Simulation summary

ScVFe2C (P4/mmm) by DFT-LDA → density of states N(E) averaged over approximately EF ± 0.2 eV 1.315 states/eV per atom
HfTiSSe₂Te (Pm, no. 6), shear strain of +4.5% between the [001] and [010] directions by DFT-LDA (remark: doubtful: the cells may differ in a second way, such as a distortion that only some of them made, so their differences needn't come from the stated change) → density of states N(E) averaged over approximately EF ± 0.2 eV 0.176 states/eV per atom
Na₂NiS₂ (Ibam, no. 72) by DFT (PBEsol) (remark: not the ground state) → density of states N(E) averaged over approximately EF ± 0.2 eV 0.681 states/eV per atom, electron spin polarization in an energy window around EF 16.12 %, arithmetic mean of the Voigt and Reuss shear moduli 14.60 GPa, Young's modulus (Voigt–Reuss–Hill average) 39.07 GPa, maximum spin magnetic moment on a single atom 0.792 μB, isotropic Poisson ratio (VRH) 0.338
MoTaSe4 (C2/m) by rev-vdW-DF2 → density of states N(E) averaged over approximately EF ± 0.2 eV 0.522 states/eV per atom